Within PBEsol, cadmium substituting for calcium in tetragonal calcium disilicide (1 of 18 replaced) is found to have an energy of substitution of 3.02 eV. Rhodium substituting for titanium in Ti₃Al (trititanium aluminide) (P6₃/mmc, #194) (1 of 18 replaced) was studied in r2SCAN (remark: doubtful: it includes the strain energy of another functional's geometry), where its energy of substitution equals -0.64 eV. Cs₅CuBi₂ (R3̄m, #166) was studied in r2SCANh, where its theoretical energy gap equals 1.18 eV. Within HISS, Ti₆Bi₂N (P3̄m1, #164) is found to have a theoretical energy gap of 0.00 eV. Within BEEF-vdW, RuCo₅Al₆ (Cmmm, #65) is found to have a near-Fermi-level density of states (DOS, window half-width ≈ 0.4 eV) of 0.342 states/eV per atom. Within r2SCAN, nickel substituting for manganese in Mn₃Co (P6₃/mmc, #194) (1 of 18 replaced) is found to have a unit-cell parameter a of 4.914 angstrom, a unit cell dimension c of 3.907 angstrom, an average distance from the impurity site to the 12 nearest atoms of 2.436 angstrom and a relative change in mean atomic volume of -0.062 %. The (010) surface of Li2PtO3 (C2/m) (4.5 Å film) was studied in SevenNet-0+D3(BJ) (machine-learned potential), where its surface energy σ equals 2.34 J m-2. Within rev-vdW-DF2, arsenic substituting for antimony in Al₂PSb (I4̄2d, #122) (1 of 16 replaced) (remark: doubtful: it includes the strain energy of another functional's geometry) is found to have an energy of substitution of -0.63 eV. the (100) Fe₂Co₃Ni₄ surface (C2/m, #12) (film thickness 10.0 Å) was studied in TM, where its near-Fermi-level density of states (DOS, window half-width ≈ 0.2 eV) equals 0.950 states/eV per atom, its spin polarization ratio near the Fermi energy equals -65.74 % and its highest spin magnetic moment among all atomic sites equals 2.798 Bohr magnetons. Molybdenum substituting for cadmium in Cu₂CdGeTe₄ (I4̄2m, #121) (1 of 5 replaced) was studied in r2SCAN+rVV10 (remark: doubtful), where its energy of substitution equals 2.42 eV. Within HSE06, the (101̄0) Ti₂PtAl₃ surface (P6₃/mmc, #194) (film thickness 13.4 Å) (remark: doubtful: it includes the strain energy of another functional's geometry) is found to have a surface energy σ of 1.68 J m-2. Ru₄Al₇Sb (P1̄, #2) (widely separated impurity pair) was studied in LDA (remark: doubtful: it includes the strain energy of another functional's geometry), where its pairwise interaction energy ΔE_int (positive = repulsive) equals -0.734 eV. Within rSCAN, Pb₂MgGeSe₂S₂ (C2, #5) is found to have a volume per atom of 24.2 Å^3/atom. Silver substituting for palladium in CaPd₂Zn₂ (P4/mbm, #127) (1 of 12 replaced) was studied in r2SCAN+SOC (remark: doubtful: it includes the strain energy of another functional's geometry), where its energy of substitution equals 1.23 eV. Within MACE-MPA-0 (machine-learned potential), Ag₄CuIn (P3m1, #156) is found to have a C44 of 25.47 GPa, a VRH Poisson's ratio of 0.372, an aggregate compressional wave velocity VP of 3.306 km/s, a transverse wave speed cT in a polycrystalline solid of 1.492 km/s and a θD from elastic constants of 190.4 K. The (100) surface of V7Pt (I4/mmm) (4.2 Å film) was studied in TASK, where its theoretical energy gap equals 0.00 eV. the (101̄0) Ba₂Mg₆Sn₃ surface (P6̄2m, #189) (film thickness 22.7 Å) was studied in r2SCAN, where its near-Fermi-level density of states (DOS, window half-width ≈ 0.2 eV) equals 0.316 states/eV per atom. A neutral gallium antisite on the indium site (site 1 of 2) in Sc₃In₃Ga₂N₈ (C2/m, #12) (48-atom simulation cell) was studied in PBEsol, where its theoretical largest energy gap near the Fermi level equals 1.471 eV and its theoretical energy gap between occupied and unoccupied states equals 1.471 eV. Cd3HgS3Se (Cm) was studied in Stillinger-Weber (force field), where its lowest zone-centre optic mode frequency (negative when imaginary) equals 74.41 cm-1. A neutral palladium monovacancy (site 3 of 4) in VPd₉Zn₂ (P4/mmm, #123) (pure-element reservoirs, 48-atom supercell) was studied in r2SCAN, where its E_f equals 1.36 eV. Within PET-MAD-S 1.6 (machine-learned potential), ZrV₃C₄ (R3̄m, #166) is found to have a volume per atom of 10.0 Å^3/atom. Within LDA, a neutral Sr vacancy (site 2 of 2) in Sr3FeCu2O9 (P-3) (45-atom cell, from the pure elements) (remark: doubtful: it includes the strain energy of another functional's geometry) is found to have an E_f of 10.43 eV. the (0001) La₂Pt₆Zn surface (P3̄m1, #164) (film thickness 18.2 Å) was studied in HSE06, where its theoretical energy gap equals 0.00 eV. Within r2SCAN+rVV10, a two-dimensional structure of NiS₆F₂ (C2/m, #12) (1L nanosheet) (remark: not the ground state; doubtful: the k-points may have missed a band edge, or a crossing of bands) is found to have an electron affinity of 4.43 eV.